Computed values

Crystal, Symmetry, Case, Theory, Remark, Result
monoclinic HfO₂, P2₁/c, S–vacancy complex (SO–VO), HSE06, a level of S_O–v_O may be missing, metastable (4+/5+) thermodynamic transition level above the valence band edge 0.03 eV; metastable (4+/5+) thermodynamic transition level below the conduction band edge 5.65 eV; metastable (3+/4+) thermodynamic transition level above the valence band edge 2.19 eV; metastable (3+/4+) thermodynamic transition level below the conduction band edge 3.50 eV; metastable (2+/3+) thermodynamic transition level above the valence band edge 0.99 eV; metastable (2+/3+) thermodynamic transition level below the conduction band edge 4.70 eV
wurtzite GaN, P6₃mc, F–Sc complex (FN–ScGa), HSE06, -, metastable (+/2+) thermodynamic transition level above the valence band edge 2.73 eV; metastable (+/2+) thermodynamic transition level below the conduction band edge 0.47 eV; metastable (0/+) thermodynamic transition level above the valence band edge 2.42 eV; metastable (0/+) thermodynamic transition level below the conduction band edge 0.77 eV